At the DFT (LDA) level, γ-MoNi3 ([010]–[001] shear strain: +2.25%) shows a density of states within about 0.2 eV of the Fermi energy of 0.778 states/eV per atom. According to r²SCAN+rVV10, NbZr2O6 in I4/mmm, tetragonal has a density of states within about 0.2 eV of the Fermi energy of 0.517 states/eV per atom. According to DFT (LDA), Pb2HfNbO6 in Fm-3m has a density of states within about 0.2 eV of the Fermi energy of 0.419 states/eV per atom. According to DFT-PBEsol, a two-dimensional structure of LuInAsCl (remark: doubtful) has a conduction band minimum below the vacuum level of 3.30 eV.